Computed values

| Formula | Symmetry | System | Functional | Remark | Result |
|---|---|---|---|---|---|
| amorphous InGaZnO4 (cooled at 270 K/ps) | - | H atom (of a hydroxyl; nearest O at 0.972 and 2.10 Å; its O has Zn at 2.04 Å (which has 5 O), In at 2.22 Å (6 O)) at interstitial H (charge +1; as a hydroxyl; nearest metals Zn at 2.5 Å, Ga at 2.6 Å, In at 2.6 Å, Zn at 2.9 Å and In at 3.1 Å) | LAK on r²SCAN geometries | such values missed their lab check, which had only other elements; a learned potential made the glass | quadrupole coupling C_Q of ²H 0.279 MHz; field-gradient asymmetry η 0.04 |
| 3C-SiC (F-43m) with Bi on 0.926% of the C sites (4.5×10²⁰ cm⁻³) | - | periodic array of neutral dopants, at the undoped r2SCAN lattice, no spin-orbit coupling | r²SCAN | not checked against measurements; the valence band edge is ill-defined | shift on doping of the lowest level into which the valence band edge splits -0.117 eV; spectral weight of the lowest level into which the valence band edge splits 64 %; shift on doping of the second-lowest level into which the valence band edge splits 0.286 eV; spectral weight of the second-lowest level into which the valence band edge splits 32 % |
| AlMe3 adsorbed on fluorinated monoclinic HfO2(-111), with 18.3 F per nm² | - | coverage 0.76 per nm², reacted: split into AlCH3 (on F) and C2H6 (unbound), 2 Al-C bonds opened and 1 C-C bond formed | RPBE-D3//r²SCAN+rVV10 | not checked against measurements; counts from the monomer, though the vapour can be largely dimers; the surface is metastable, as it has a lower form; other products may be lower | reactive adsorption energy from the gas (negative if exothermic) -1.27 eV |
| gas-phase reaction Zr(MeCp)2Me(OMe) + NH3 → Zr(MeCp)2(NH2)(OMe) + CH4 | - | - | r²SCAN-D4//PBE0-D3(BJ) | not checked against measurements | reaction enthalpy at 298 K -93.6 kJ/mol |
| dried a-SiO2 with strained, exposed Si atoms and 1.4 free OH groups per nm² | - | surface Si atom (bonded to 4 O and H; 1.5 Å below the adsorbate-free surface's top heavy atom) beside intact adsorbed SiHMe3, adsorption density 0.69 nm⁻² | r²SCAN on r²SCAN+rVV10 geometries | one small patch, and a learned potential made the glass; the surface is metastable, as it has a lower form; at best metastable, as a reacted form is lower | Bader charge of Si (ground state) 3.17 e; Bader charge of Si (with the core hole, counting its charge) 3.13 e |
| step in which adsorbed MoO2Br2 and adsorbed Si react to give adsorbed MoO2Br and adsorbed SiBr on Mo(110) | - | - | rev-vdW-DF2 | this method missed its lab check; a lower path, on which other bonds change too, may exist | activation barrier from the separately adsorbed reactants 1.20 eV |
| B at the Σ7 (321)[-111] symmetric tilt grain boundary in bcc W | - | one solute per 0.94 nm² of boundary area | PBEsol | only its sign in r2SCAN was checked against measurements | Rice-Wang change in the work of separation per solute atom (negative if embrittling) (solute at its most stable site on either fracture surface) 0.84 eV |
| In2O3 (cubic, Ia-3) with a substitutional Hf content of 9.5×10²⁰/cm³ (3.12% of In lattice sites) | - | periodic array of neutral dopants, site beside 6 O, at the undoped r2SCAN lattice, a competing form, moved to the site beside 6 O, site symmetry -3 | r²SCAN | not checked against measurements | energy relative to the preferred form with site symmetry 2 0.15 eV; mean nearest-neighbor distance of Hf 2.092 Å; displacement of Hf from the lattice site 0.00 Å |
| amorphous In-Ga-O with In:Ga = 1:1 | - | O atom (neighbours Ga at 1.87 Å (which has 4 O), In at 2.12 Å (5 O), In at 2.13 Å (4 O); 2.33 Å from the defect) at an O vacancy (charge +1; the missing O was bonded to 2 In and 1 Ga; nearest metals Ga at 1.7 Å, In at 1.9 Å, In at 2.7 Å, Ga at 3.1 Å and Ga at 3.2 Å) | LAK on r²SCAN geometries | not checked against measurements; a learned potential made the glass; this form is never the stable one in HSE06 | isotropic ¹⁷O hyperfine coupling -48.3 MHz; principal ¹⁷O hyperfine value (smallest in size) -36.5 MHz; principal ¹⁷O hyperfine value (middle in size) -36.8 MHz; principal ¹⁷O hyperfine value (largest in size) -71.4 MHz |
| otherwise clean Si(001)-2×1 under −3.0% in-plane strain | - | reaction SiH2Cl* → SiHCl* + H* (decomposition of an adsorbed fragment; the group's H moves to a surface Si atom that is two bonds from its site, and its Si atom bonds to a surface Si atom that is two bonds from its site) at the two atoms of one dimer (Si-SiH2Cl and Si-Cl), 2.22 nm² supercell | r²SCAN+rVV10 | a state with two lone dangling bonds may have a lower, spin-polarized form | zero-point correction to the reaction energy 0.01 eV |
| single gas-phase pair of neutral Cr and Ir atoms | - | lowest state found, referenced to the free atoms | scalar-relativistic PBE0 | not checked against measurements | interaction energy (0.3 Å apart) 10206.7 eV; interaction energy (0.35 Å apart) 6792.1 eV; interaction energy (0.4 Å apart) 4617.3 eV; interaction energy (0.45 Å apart) 3227.9 eV; interaction energy (0.5 Å apart) 2321.7 eV; interaction energy (0.6 Å apart) 1266.4 eV |
| the gas-phase reaction WHBr3 → WBr2 + HBr | - | - | transition-state theory on ωB97M(2)//PBE0-D3(BJ) | not checked against measurements; the products need a change of spin | log10 of the high-pressure rate constant in s⁻¹ (200 °C) -20.2; log10 of the high-pressure rate constant in s⁻¹ (300 °C) -14.2; log10 of the high-pressure rate constant in s⁻¹ (400 °C) -9.9 |
| scission of surface-bound CCHCCHCHCHCO into surface-bound CHCHCHCCHC and CO on Rh(111) | - | - | harmonic transition-state theory on r²SCAN+rVV10//rev-vdW-DF2 | the same calculation in rev-vdW-DF2 missed its lab check on barriers; the slab's lower magnetic state isn't used | log10 of the forward rate constant in s⁻¹ (200 °C) 5.6; log10 of the forward rate constant in s⁻¹ (300 °C) 7.0; log10 of the forward rate constant in s⁻¹ (400 °C) 8.1; log10 of the backward rate constant in s⁻¹ (300 °C, per site at unit coverages) 1.1 |
| the gas-phase ion-pair formation e⁻ + ZnH(NH2) → Zn(NH2)⁺ + H⁻ + e⁻ | - | - | ωB97M-V//ωB97X-D3(BJ) | not checked against measurements | thermochemical threshold energy at 0 K 10.72 eV |
| wurtzite-type Al0.67Sc0.33N with zinc substituted on 8.33% and silicon on 8.33% of the cation sites | - | stress-free, Al24Sc16Si4Zn4N48 SQS supercell, one configuration, monodomain | LDA | not checked against measurements | elastic constant C11 299 GPa; elastic constant C12 154 GPa; elastic constant C13 139 GPa; elastic constant C33 185 GPa; elastic constant C44 92 GPa |
| initially unpassivated, dimerized germanium (100) in the buckled p(2×2) structure, after adsorbing 1.6 bromine atoms per nm² | - | 1.28 nm² supercell | r²SCAN+rVV10 | - | mean Bader charge before the modification (surface Ge bonded to 1 Br of the added atoms) 0.07 e; mean Bader charge after the modification (surface Ge bonded to 1 Br of the added atoms) 0.38 e; mean length of the intact back bonds to Ge before the modification (surface Ge bonded to 1 Br of the added atoms) 2.500 Å; mean length of the intact back bonds to Ge after the modification (surface Ge bonded to 1 Br of the added atoms) 2.483 Å |
| BN adsorbed on the (10-12) facet of NbSi2 with Si as the terminating layer | - | - | rev-vdW-DF2 | this method missed its lab check | formation energy (against BH3(g), NH3(g) and H2(g)) -1.50 eV |
| gaseous MnBr(CO)4 | - | name: bromotetracarbonylmanganese | ωB97M-V//ωB97X-D3(BJ) | not checked against measurements; the double hybrid and the other functionals disagree | vertical ionization energy 8.84 eV |
| gallium nitride (GaN) | #186 | undissociated basal screw dislocation, Burgers vector 1/3⟨11-20⟩, line along ⟨11-20⟩, core structure: shuffle set, in the middle of a six-membered ring, dipole array with cores 16 Å apart | HSE06 on r²SCAN geometries | not checked against measurements | line energy (core and elastic parts) 1.385 eV/Å |
| B-doped wurtzite Al0.75Sc0.25N with B on 8.33% of cation sites | - | (0001) film, ε_xx = ε_yy = +3%, single SQS cell (Al32Sc12B4N48) | PBEsol | the same calculation in r2SCAN+rVV10 missed its lab check | optical permittivity perpendicular to c 5.41; optical permittivity along c 5.68 |
| amorphous Al2O3 with 7.2×10¹⁴ OH/cm² | - | tetrakis(dimethylamido)hafnium adsorbed on a full inhibitor layer of acetic acid (bound by AcOH + OH* → C2H3O2* + H2O; 5.4 per nm²), less one molecule per cell,, surface cell area 1.11 nm² | r²SCAN+rVV10 | one patch of a glass that a learned potential made; the reference layer relaxed to a lower form; the slab has a lower form | shortest distance from the molecule's Hf to an inhibitor's O 2.37 Å; height of the precursor's Hf above the undisturbed layer's top heavy atom 1.6 Å; net Bader charge of the adsorbed molecule 0.05 e |
| the gas-phase reaction InMe2(StBu) → InMe2(SH) + Me2C=CH2 | - | - | PBE0-D3(BJ) | not checked against measurements | reaction enthalpy at 298 K 72.2 kJ/mol; reaction entropy at 298 K and 1 bar 188 J/(mol K) |
| gas-phase dissociative electron attachment e⁻ + ZrF(NMe2) → Zr(NMe2) + F⁻ | - | - | ωB97M-V//ωB97X-D3(BJ) | not checked against measurements; a ground state's spin is unsure | thermochemical threshold energy at 0 K 3.27 eV |
| amorphous In-Zn-O with In:Zn = 2:1 | - | O atom (neighbours Zn at 1.92 Å (which has 4 O), Zn at 1.97 Å (4 O), Zn at 2.03 Å (4 O), In at 2.22 Å (6 O); 2.7 Å from the defect) at an O vacancy holding two H (charge 0; as two H on metals; the missing O was bonded to 2 In and 2 Zn; nearest metals In at 2.1 Å, Zn at 2.2 Å, Zn at 2.3 Å, In at 2.3 Å and Zn at 3.3 Å) | r²SCAN ΔSCF | not checked against measurements; a learned potential made the glass | core-level O 1s binding-energy shift (relative to its element's mean in the defect-free film) -0.25 eV |
| single gas-phase pair of neutral Si and Ni atoms | - | for the lowest-energy unrestricted determinant found | scalar-relativistic r²SCAN | - | net number of unpaired spins (1.1 Å apart) 2; net number of unpaired spins (1.2 Å apart) 2; net number of unpaired spins (1.3 Å apart) 2; net number of unpaired spins (1.4 Å apart) 0.00; net number of unpaired spins (1.5 Å apart) 0.00; net number of unpaired spins (1.6 Å apart) 0.00 |
| gaseous SiH3Cl⁺ | - | doublet, cation of: chlorosilane | ωB97X-D3(BJ) | - | zero-point energy 0.636 eV; lowest harmonic wavenumber 474 cm-1; highest harmonic wavenumber 2372 cm-1 |
| Y in place of Hf at the 180° domain wall on (010) in polar orthorhombic (Pca21) Hf0.5Zr0.5O2 | - | with the tetragonal pattern kept and the polar layers in register, cations ordered in planes that alternate along c, at +1% biaxial strain across the polar axis, charge -1, defect at (0, 0, 0) of the non-polar parent's cell, one defect per 53 Å² of wall, wall moving with oxygen staying in its cation tetrahedron | PBEsol on r²SCAN+rVV10 geometries | not checked against measurements | barrier for the same area of wall without the defect 0.179 eV |
| beta-Si3N4 | P63/m | Mg on Si's site next to a vacancy of N, on the N site with 3 Si neighbours at a mean 1.73 Å, net spin 0 μB at charge +1 and 1 μB at charge 0 | HISS | one charge is never the lowest (negative U); this method missed its lab check | transition level above valence band (+1/0) 2.23 eV; transition level below conduction band (+1/0) 4.39 eV |
| amorphous In-Ga-Zn-O (In:Ga:Zn = 2:1:3) | - | Ga atom (bonded to 4 O; 3.64 Å from the defect) at an O vacancy (charge 0; the missing O was bonded to 2 In, 1 Ga and 1 Zn; nearest metals In at 1.9 Å, In at 2.2 Å, Ga at 2.4 Å, Zn at 3.0 Å and Zn at 3.4 Å) | r²SCAN | such values missed their lab check; a learned potential made the glass; includes a lasting rearrangement of the glass | quadrupole coupling C_Q of ⁷¹Ga 15.7 MHz; field-gradient asymmetry η 0.83 |
| silicon dangling bond back-bonded to three silicon atoms near the interface of SiO2 with Si(001) | - | 0.7 Å into the Si from interface 2, total charge 0, reaction: Si• + H2 → Si-H + H | r²SCAN + transition-state theory with a kT/h prefactor | one path at one site in one model; the released atom ends up bonded, not free; an end point may not be fully relaxed; more than one step, with one saddle converged; the same calculation in HSE06 missed its lab check | log10 of the zero-point-corrected forward rate per second (at 125 °C) -0.6; log10 of the zero-point-corrected forward rate per second (at 400 °C) 5.2; log10 of the zero-point-corrected reverse rate per second (at 125 °C) 1.7; log10 of the zero-point-corrected reverse rate per second (at 400 °C) 6.5 |
| gaseous ZrCl3(NHtBu) | - | name: (tert-butylamido)trichlorozirconium | B2GP-PLYP-D3(BJ)//ωB97X-D3(BJ) | not checked against measurements | vertical ionization energy 9.42 eV; adiabatic ionization energy 8.79 eV; vertical electron affinity 0.41 eV; adiabatic electron affinity 0.91 eV; anion vertical detachment energy 1.42 eV |
| reaction Ru(PhEt)(chd)* → Ru(PhEt)* + chd* on Ru(0001) precovered with 5.0 H per nm² | - | 1.59 nm² cell, PhEt: ethylbenzene, chd: 1,3-cyclohexadiene | harmonic transition-state theory on rev-vdW-DF2 | this method missed its lab check on clean surfaces' barriers; the search may have missed a lower arrangement of the layer; no saddle, and the path may rise further; may be too fast, as any rise to the separated fragments isn't counted | log10 of the forward rate constant in s⁻¹ (200 °C) -19.1; log10 of the forward rate constant in s⁻¹ (300 °C) -13.6; log10 of the forward rate constant in s⁻¹ (400 °C) -9.7; log10 of the reaction probability per collision from the gas (300 °C, if the layer doesn't block it) -15.2 |